With ωB97M-V//ωB97X-D3(BJ), we obtain for gaseous Mo(O)Me⁺ (triplet, cation of: methyloxomolybdenum) (remark: the singlet is spin-contaminated, so the true gap is probably about twice this) an electronic energy of the singlet relative to the triplet of 0.28 eV. Calculations on gaseous RhCl(PF3) (name: chloro(trifluorophosphine)rhodium) with PBE0-D3(BJ)//ωB97X-D3(BJ) (remark: a ground state's spin is unsure) yield an electronic energy of the singlet relative to the triplet of 0.20 eV. With PBE0-D3(BJ)//ωB97X-D3(BJ), we obtain for gaseous WCl2(OH)⁻ (triplet, anion of: dichloro(hydroxo)tungsten) (remark: the singlet is spin-contaminated, so the true gap is probably about twice this; a ground state's spin is unsure) an electronic energy of the singlet relative to the triplet of 0.35 eV. With PBE0-D3(BJ)//ωB97X-D3(BJ), we obtain for gaseous ReO2⁺ (triplet, cation of: rhenium dioxide) (remark: the singlet is spin-contaminated, so the true gap may differ much; a ground state's spin is unsure) an electronic energy of the singlet relative to the triplet of 0.15 eV.